Simulation summary

CaCrP2O7 (P-1), neutral missing Ca atom (V_Ca), supercell size: 44 atoms | HSEsol (remark: not the ground state) | calculated maximum bandgap in the neighbourhood of the Fermi energy: 1.628 eV | calculated highest occupied to lowest unoccupied eigenvalue gap: 1.628 eV | total spin magnetic moment of the cell: 14 Bohr magnetons | maximum local spin moment: 3.306 Bohr magnetons
Ag4TeO4S (P213) | PBE0 | calculated maximum bandgap in the neighbourhood of the Fermi energy: 2.607 eV | calculated highest occupied to lowest unoccupied eigenvalue gap: 2.607 eV